an O vacancy holding one H in amorphous In-Ga oxide (In:Ga = 1:5), mean over sites; HSE06 (relaxed in HSE06) (remark: a learned potential made the glass; not checked against measurements; leaves out levels buried in the valence band, so may be too shallow; some of its traps are shallow in r2SCAN, and may ionise in a larger cell); position of the filled Kohn-Sham defect state relative to the CBM, q = -1 -1.48 eV
dimerized Si(100) (2×1) fully covered by OH/H pairs, one per dimer, with the OH groups in line along one side of the row, F atom (bonded to Si of the surface; accepting an H bond from O) of reacted NF3 (split into N (on Si) and 3 × F (on Si)), adsorbed at a surface density of 0.85 × 10¹⁴ per cm²; r2SCAN+rVV10 (remark: other products may be lower); fluorine–silicon bond distance to the surface 1.68 Å; H-bond distance as acceptor, measured to the H on the donor O 2.05 Å; z coordinate relative to the highest non-hydrogen atom of the slab without adsorbate 0.3 Å